[r2SCAN+rVV10] RbBaInTe3 in Cmcm: magnetic moment per atom = 0.0 Bohr magnetons per atom
[r²SCAN] Ge1 Pt2 in Pnma: magnetic moment per atom = 0.0 Bohr magnetons per atom
[r2SCAN+rVV10] Co1 La1 Sn2 in Cmcm: magnetic moment per atom = 0.0 Bohr magnetons per atom
[r²SCAN] Yb2Pd2Cd in P4/mbm (remark: the magnetic order is undecided): magnetic moment per atom = 0.0 Bohr magnetons per atom